Simulation summary

r²SCAN+rVV10 predicts that orthorhombic La5SbSe4 (Immm, orthorhombic) has an EFG Vzz (Sb) of -1.63 ×10²¹ V/m², an EFG asymmetry parameter η at the Sb site of 0.72, a Sb quadrupolar coupling constant CQ (absolute value) of 21.4 MHz and a frequency of the uppermost Sb NQR line of 5.94 MHz.
r²SCAN+rVV10 gives orthorhombic Y6GeSe4 (Cmcm, orthorhombic) a mean atomic volume of 24.6 Å^3/atom.
r²SCAN+SOC gives tetragonal Ti3Pt4As4 (I-42m, tetragonal) a valence-band spin-orbit splitting ΔSO of 0.52 eV, a SOC-induced valence-band spin splitting of 0.00 meV and a conduction-band spin splitting Δc of 0.00 meV.
r2SCAN gives HfTiRhIr (F-43m) a spectral position of the reflectivity minimum of 570 nm and a minimum reflectance of the dip of 33 %.
r2SCAN predicts that rhombohedral Sc2GeSe (R-3m, rhombohedral) has an unscreened Drude ħω_p of 2.45 eV, a minimum principal-axis bare plasma energy ħω_p,min of 2.26 eV, an energy of the lowest plasmon mode of 17.37 eV, a solar absorptance at zero transmittance of 56 %, a T_vis of a 10 nm film of 35 % and a spectral width of the indefinite-permittivity range of 0.00 eV.
r2SCAN predicts that Ta2MoAu (P4/mmm) has a shear modulus G of 72.2 GPa, a Young's modulus E of 195 GPa, a lateral contraction ratio ν of 0.35, a crystallographic density Dx of 15.8 g/cm³, a bulk modulus −V(∂P/∂V) of 221 GPa and an elastic anisotropy index Aᵁ of 0.15.
r²SCAN+U gives triclinic Mg2Co3O8 (P-1, triclinic) an average Mg Bader charge of 1.77 e, an average Co Bader charge of 1.68 e and an average O Bader charge of -1.07 e.
r²SCAN shifted to the HSE06 gap predicts that RbHPO3F (P21/c) has a refractive index n for 589 nm light polarised at 15° to the c axis of 1.46, a n (E ∥ b, λ = 589 nm) of 1.48 and an index of refraction at 51° to the a-axis for a wavelength of 589 nm of 1.49.